Simulation summary

Compound & Symmetry & Method & Result & experimental value \\
\hline
orthorhombic PbCl$_2$ & - & r²SCAN+rVV10 & density ρ 5.89 g cm⁻³; crystal binding energy relative to isolated atoms 3.36 eV atom⁻¹ & density = 5.85 g/cm³ (293 K), cohesive energy = 191 kcal/mol (298 K) \\
IrLaC & P4/mmm & r²SCAN+rVV10 & density ρ 9.97 g cm⁻³; formation energy with respect to competing phases 52 meV/atom; crystal binding energy relative to isolated atoms 7.01 eV atom⁻¹; DOS at the Fermi level 0.37 per eV per atom & - \\
PrPdBi & F-43m & r²SCAN+rVV10 & density ρ 9.54 g cm⁻³; formation energy with respect to competing phases -107 meV/atom & - \\
CoSiP3 & P21 & DFT (r2SCAN) & density ρ 4.07 g cm⁻³; formation energy with respect to competing phases 135 meV/atom; crystal binding energy relative to isolated atoms 4.20 eV atom⁻¹ & - \\